Computed values

| Compound | Case | Theory | Remark | Result |
|---|---|---|---|---|
| a 4-atom Rh cluster on bare GaN(10-10) | unreacted with the surface | r²SCAN+rVV10 | this method missed its lab check; a larger cell may hold a lower, longer shape | energy of the heaped or upright form less the flat-lying form 0.20 eV |
| amorphous In-Zn-O with In:Zn = 1:1 | In atom (bonded to 6 O at 2.15 to 2.31 Å), defect-free, quenched sample 4 | DFT (r2SCAN) | such values missed their lab check, which had only other elements; a learned potential made the glass | ¹¹⁵In quadrupolar coupling constant C_Q 104 MHz; EFG tensor asymmetry 0.04 |
| ligand-elimination step Mo(CH₂CHCH₂)* + H* → Mo* + CH₃CHCH₂* on Mo(110) | - | optB88-vdW//rev-vdW-DF2 | this method puts whole depositions too far uphill | energy of reaction with all species adsorbed separately 0.46 eV |
| gaseous BCl(dmae) | name: chloro(2-dimethylaminoethoxo)boron | ωB97M-V//ωB97X-D3(BJ) | not checked against measurements | adiabatic ionization energy 4.16 eV |
| O vacancy with added H near the amorphous HfO₂/amorphous In₂O₃ interface | 2.0 Å into the amorphous HfO2 from interface 1 | TASK | one site in one model; one charge is only metastable; the passivant doesn't stay bonded at the defect; the same calculation in HSE06 missed its lab check | thermodynamic charge-state transition energy (+3/+1) measured from the valence band top of amorphous In₂O₃ 2.27 eV |
| the gas-phase dissociative ionization e⁻ + AlH2(NH2) → AlH(NH2) + H⁺ + 2 e⁻ | - | CCSD(T)//ωB97X-D3(BJ) | not checked against measurements | reaction threshold energy from thermochemistry at 0 K 17.26 eV |
| (101) surface of α-cristobalite SiO₂ with a single-silanol density of 4.9 nm⁻² | etch step (*O)3SiF + PF5(g) → (*O)2SiF2 + *OPF4 (PF5 breaking the Si-O back bond), 1.63 nm² cell | transition-state theory on rev-vdW-DF2//r²SCAN+rVV10 | r2SCAN+rVV10 missed its lab check on barriers | log10(r/s⁻¹) for barrier crossing per vacant site from the gas at 1 Torr and 25 °C -15.6; log10(r/s⁻¹) for barrier crossing per vacant site from the gas at 1 Torr and 250 °C -9.0; log10(r/s⁻¹) for barrier crossing per vacant site from the gas at 1 Torr and 600 °C -5.3; log₁₀ of the surface reaction rate constant k (s⁻¹) from the adsorbed state at 25 °C -8.1; log₁₀ of the surface reaction rate constant k (s⁻¹) from the adsorbed state at 250 °C -0.3; log₁₀ of the surface reaction rate constant k (s⁻¹) from the adsorbed state at 600 °C 3.9 |
| Pca2_1 HfO₂:(Y,Gd) with 6.25% Y and 6.25% Gd on the cation sublattice and 3.12% charge-compensating V_O on the O sublattice | stress-free, one quasi-random Hf28Y2Gd2O62 cell, single domain, axis 1 the long one and 3 along the polarization as counted from fluorite | hybrid DFT (HSE06) | not checked against measurements | second-order elastic constant C11 328 GPa; second-order elastic constant C22 384 GPa; second-order elastic constant C33 389 GPa; second-order elastic constant C23 130 GPa; second-order elastic constant C13 103 GPa; second-order elastic constant C12 136 GPa |